Compound & Case & Functional & Remark & Ga 2p core-level shift (CLS) from the mean Ga binding energy in the pristine film [eV] \\
\hline
amorphous In-Ga-Zn oxide (In:Ga:Zn = 1:4:1) & Ga atom (with a share of the trapped electrons; neighbours O at 1.92 and 2.04 Å; nearest metal Zn at 2.68 Å; 2.22 Å from the defect) at an O vacancy holding one H (charge -1; as H on metal; the missing O was bonded to 1 In, 2 Ga and 1 Zn; nearest metals Zn at 2.1 Å, In at 2.2 Å, Ga at 2.2 Å, Ga at 2.8 Å and Zn at 3.1 Å) & r2SCAN ΔSCF & not checked against measurements; a learned potential made the glass; it may ionize in a larger cell; metals trap two of the electrons, and in HSE06 such forms are almost never as stable as charge +1; without the cell's charged background, about 0.2 eV higher per unit of positive charge & -0.98 \\